formula & symmetry & method & calculated band gap [eV] \\
\hline
Sc₂Ba₂O₅ & P4/mmm, no. 123 & DD-RSH-CAM with spin-orbit coupling & 4.2 \\